Simulation summary

Ga2O3 in the amorphous state, O atom (bonded to 3 Ga; 2.96 Å from the defect) at an O vacancy (charge 0; the missing O was bonded to 4 Ga; nearest metals Ga at 1.2 Å, Ga at 1.7 Å, Ga at 2.2 Å, Ga at 2.5 Å and Ga at 3.5 Å); LAK on r2SCAN geometries (remark: such values missed their lab check; a learned potential made the glass); C_Q(¹⁷O): 4.20 MHz
amorphous gallium-zinc oxide (1:1 Ga:Zn), O atom (bonded to 3 Ga and 1 Zn at 1.88 to 2.18 Å), pristine, quenched model 6; HSE06 on r2SCAN geometries (remark: such values missed their lab check; a learned potential made the glass); C_Q(¹⁷O): 3.74 MHz
amorphous In-Ga-Zn oxide (In:Ga:Zn = 1:3:2), O atom (bonded to 2 Ga and 1 Zn; 2.42 Å from the defect) at an O vacancy with one H 2.5 Å away (charge -1; as H on metal; the missing O was bonded to 2 In, 1 Ga and 1 Zn; the metals nearest to the vacant site are In at 1.8 Å, In at 1.9 Å, Ga at 2.3 Å, Zn at 2.5 Å and Zn at 3.7 Å); r2SCAN (remark: such values missed their lab check; a learned potential made the glass; metals trap two of the electrons, and in HSE06 such forms are almost never as stable as charge +1); C_Q(¹⁷O): 5.29 MHz; asymmetry parameter η of the electric field gradient tensor: 0.39
amorphous multicomponent oxide with In, Ga and Zn cations in a mole ratio of 1:2:1, O atom (bonded to 3 Ga at 1.88 to 1.95 Å), pristine, quenched model 7; HSE06 on r2SCAN geometries (remark: such values missed their lab check; a learned potential made the glass); C_Q(¹⁷O): 6.59 MHz
amorphous In-Ga oxide (In:Ga = 1:5), O atom (bonded to 1 In and 2 Ga; 3.81 Å from the defect) at interstitial H (charge -1; as H on metal; nearest metals Ga at 1.5 Å, Ga at 2.2 Å, Ga at 2.6 Å, Ga at 3.2 Å and Ga at 3.3 Å); LAK on r2SCAN geometries (remark: such values missed their lab check; a learned potential made the glass; usually not the lowest form at this charge); C_Q(¹⁷O): 3.68 MHz
amorphous gallium-zinc oxide (1:5 Ga:Zn), O atom (bonded to 4 Zn; 3.09 Å from the defect) at an O vacancy holding one H (charge +1; as H on metal; the missing O was bonded to 1 Ga and 2 Zn; nearest metals Ga at 1.8 Å, Zn at 1.9 Å, Zn at 2.4 Å, Zn at 3.3 Å and Zn at 3.6 Å); HSE06 on r2SCAN geometries (remark: such values missed their lab check; a learned potential made the glass); C_Q(¹⁷O): -1.39 MHz
amorphous multicomponent oxide with In, Ga and Zn cations in a mole ratio of 3:1:1, O atom (of a hydroxyl; neighbours Zn at 2.09 Å (which has 4 O), In at 2.19 Å (6 O), In at 2.36 Å (6 O); H at 0.987 Å; 0.99 Å from the defect) at interstitial H (charge -1; as a hydroxyl; nearest metals Zn at 2.5 Å, Ga at 2.7 Å, In at 2.7 Å, Zn at 2.7 Å and In at 2.9 Å); LAK on r2SCAN geometries (remark: such values missed their lab check; a learned potential made the glass; it may ionize in a larger cell; metals trap two of the electrons, and in HSE06 such forms are almost never as stable as charge +1); C_Q(¹⁷O): -6.20 MHz; asymmetry parameter η of the electric field gradient tensor: 0.56
amorphous indium-gallium oxide (2:1 In:Ga), O atom (bonded to 2 In and 1 Ga at 1.85 to 2.08 Å), pristine, quenched model 3; HSE06 on r2SCAN geometries (remark: such values missed their lab check; a learned potential made the glass); C_Q(¹⁷O): 5.63 MHz
amorphous In-Zn oxide (In:Zn = 2:1), O atom (bonded to 3 In and 1 Zn at 1.89 to 2.27 Å), defect-free, quenched sample 7; r2SCAN (remark: such values missed their lab check; a learned potential made the glass); C_Q(¹⁷O): -2.20 MHz; asymmetry parameter η of the electric field gradient tensor: 0.61
amorphous indium-gallium oxide (1:2 In:Ga), O atom (bonded to 1 In and 2 Ga; 3.10 Å from the defect) at interstitial H (charge -1; as a hydroxyl; nearest metals Ga at 2.5 Å, In at 2.7 Å, Ga at 2.8 Å, Ga at 3.0 Å and In at 3.1 Å); r2SCAN (remark: such values missed their lab check; a learned potential made the glass; metals trap two of the electrons, and in HSE06 such forms are almost never as stable as charge +1); C_Q(¹⁷O): 4.47 MHz; asymmetry parameter η of the electric field gradient tensor: 0.69
amorphous indium-zinc oxide (1:3 In:Zn), O atom (bonded to 3 In; 3.42 Å from the defect) at an O vacancy holding one H (charge +1; as H on metal; the missing O was bonded to 3 In and 1 Zn; nearest metals In at 2.0 Å, In at 2.3 Å, Zn at 2.6 Å, In at 2.7 Å and In at 3.6 Å); LAK on r2SCAN geometries (remark: such values missed their lab check; a learned potential made the glass); C_Q(¹⁷O): 4.30 MHz
amorphous indium-zinc oxide (1:1 In:Zn), O atom (bonded to 3 In and 2 Zn; to 3 In and 1 Zn without the defect; 3.11 Å from the defect) at interstitial H (charge -1; as H on metal; nearest metals Zn at 1.7 Å, Zn at 1.7 Å, Zn at 2.1 Å, In at 3.4 Å and Zn at 3.5 Å); r2SCAN (remark: such values missed their lab check; a learned potential made the glass; usually not the lowest form at this charge; includes a lasting rearrangement of the glass); C_Q(¹⁷O): 2.08 MHz; asymmetry parameter η of the electric field gradient tensor: 0.54